DFT results

| Crystal | System | Theory | Remark | Log10 of the equilibrium fractional coverage by the intact molecule, ignoring reactions (250 °C) |
|---|---|---|---|---|
| OH-terminated amorphous SiO2 (4.1 OH nm⁻²) | N,N-dimethylaniline adsorbed, cell footprint 1.45 nm², gas pressure set to 10 Pa | transition-state theory on ωB97M-V//r2SCAN+rVV10 | not checked against measurements; one patch of a glass that a learned potential made; the slab has a lower form | -3.6 |